First-principles data

| compound | space group | theory | remark | formation energy from the elements [eV/atom] |
|---|---|---|---|---|
| SbNO | P32 | r²SCAN+D3(BJ) | doubtful: it includes the strain energy of another functional's geometry | -0.1 |
| NaBeAs | P6_3/mmc, no. 194 | PBEsol | - | -0.4 |
| Bi4P2S3 | P-3m1, no. 164 | LDA | - | -0.2 |
| Pb4Cd2Se5Te | P-3m1, no. 164 | HSE06 | - | -0.6 |
| Cs2NaIrO6 | Fm-3m, no. 225 | MACE-MPA-0+D3(BJ) (machine-learned potential) | - | -1.2 |
| InGa4Sb3Te3 | Pmm2, no. 25 | PBEsol | - | -0.2 |
| TiMo3 | Immm, no. 71 | HSE06 | doubtful: it includes the strain energy of another functional's geometry | -0.1 |
| In5Al2AsSb6 | R3m, no. 160 | LDA | doubtful: it includes the strain energy of another functional's geometry | -0.1 |
| Sc2BiS4 | C2/m, no. 12 | PET-OMat-S (machine-learned potential) | - | -1.3 |
| ZrNbWAl9 | Fmm2, no. 42 | PBEsol | - | -0.3 |
| PbLa2SnO6 | R3, no. 146 | MACE-MPA-0 (machine-learned potential) | - | -2.5 |
| RuPdNi2Si8 | P4/mmm | PET-OMat-S (machine-learned potential) | - | -0.3 |